First-principles data

Calculations on In4Ga3Sb3As4 in R3m with PET-OMat-S (machine-learned potential) yield a formation energy of -0.16 eV/atom.
With DFT-PBEsol, we obtain for orthorhombic intermetallic EuCa2Zn2 in Cmmm, #65 a formation energy of -0.16 eV/atom.
With r2SCAN+D3(BJ), we obtain for tetragonal RbKZnO2 (rubidium potassium zinc oxide) in I4mm, #107 (remark: doubtful: it includes the strain energy of another functional's geometry) a formation energy of -1.44 eV/atom.
With hybrid DFT (HSE06), we obtain for tetragonal intermetallic BaLiIn3 in I-4m2, #119 a formation energy of -0.45 eV/atom.
With PET-MAD-S 1.6 (machine-learned potential), we obtain for trigonal ScInAlN3 (scandium indium aluminum nitride) in P3m1, #156 a formation energy of -1.12 eV/atom.
Calculations on orthorhombic CaScGe2 (calcium scandium germanide) in Amm2, #38 with AM05 yield a formation energy of -0.69 eV/atom.
With DFT (LDA), we obtain for orthorhombic Li2H6SO3 in Amm2, #38 (remark: doubtful: it includes the strain energy of another functional's geometry) a formation energy of -1.29 eV/atom.
Calculations on orthorhombic intermetallic LaNi4Sn in Cmmm, #65 with RPA@r2SCAN (remark: doubtful: it includes the strain energy of another functional's geometry) yield a formation energy of -0.33 eV/atom.
Calculations on monoclinic KAgAu2Se2 (potassium silver gold selenide) in C2/m, #12 with r2SCAN+D3(BJ)-ATM yield a formation energy of -0.47 eV/atom.
With AM05, we obtain for Cs2AgBiBr6 in Fm-3m (remark: doubtful: it includes the strain energy of another functional's geometry) a formation energy of -1.17 eV/atom.
With DFT (r2SCAN), we obtain for tetragonal intermetallic Co2Pt2CuAl in P4mm, #99 a formation energy of -0.21 eV/atom.
Calculations on NbPt in Pmma with hybrid DFT (HSE06) yield a formation energy of -0.75 eV/atom.
Calculations on Be3CdS3Se in R3m with DFT (r2SCAN) yield a formation energy of -0.94 eV/atom.
With SCAN, we obtain for Ga3AlN3As in Pm (remark: doubtful: it includes the strain energy of another functional's geometry) a formation energy of -0.49 eV/atom.
With optB88-vdW, we obtain for hexagonal Nb6CN5 in P-6m2, #187 a formation energy of -1.20 eV/atom.
Calculations on orthorhombic intermetallic La2AlGa in Amm2, #38 with MACE-MPA-0 (machine-learned potential) yield a formation energy of -0.49 eV/atom.